Calculated properties

At the DFT (LDA) level, L12 Ni3Sn (space group Pm-3m) (-1.2% uniaxial strain along [001]) shows an average band velocity magnitude at E_F of 1.464 10⁵ m/s.